| compound | space group | case | theory | remark | result |
|---|---|---|---|---|---|
| In2AgZn intermetallic | No. 99 | - | HISS | doubtful | mean Fermi velocity 12.86 10⁵ m/s |
| SrCaZnGa intermetallic | No. 216 | - | AM05 | doubtful | mean Fermi velocity 5.708 10⁵ m/s |
| β-SiZr | No. 63 | uniaxial [010] strain of -1.2% | HISS | doubtful | mean Fermi velocity 5.712 10⁵ m/s |
| HfPd3 | Pm-3m | - | r2SCAN meta-GGA | - | mean Fermi velocity 3.493 10⁵ m/s |
| NiP (nickel phosphide) | No. 63 | - | AM05 | - | mean Fermi velocity 6.311 10⁵ m/s |
| LaYAl2 intermetallic | No. 123 | - | HSE06 hybrid DFT | doubtful | mean Fermi velocity 5.529 10⁵ m/s |
| Au2CdZn intermetallic | No. 123 | - | HSE06 hybrid DFT | doubtful | mean Fermi velocity 13.47 10⁵ m/s |
| Ca3Cd intermetallic | No. 221 | - | r2SCAN+SOC | doubtful | mean Fermi velocity 3.200 10⁵ m/s |
| ScNb2Al intermetallic | No. 123 | - | DFT (PBEsol) | doubtful | mean Fermi velocity 2.655 10⁵ m/s |
| NiIr3 intermetallic | No. 221 | - | MN15-L | - | mean Fermi velocity 5.071 10⁵ m/s; spin polarisation near the Fermi level -21.81 %; largest spin moment on one atom 1.052 μB |
| Zr3Cu intermetallic | No. 123 | - | HSE06 hybrid DFT | doubtful | mean Fermi velocity 3.150 10⁵ m/s |
| omega-phase Ti | - | uniaxial [1-100] strain of -2.4% | DFT (PBEsol) | - | mean Fermi velocity 2.338 10⁵ m/s; energy relative to the unstrained cell 4.783 meV/atom; uniaxial stress, positive in tension -3.878 GPa |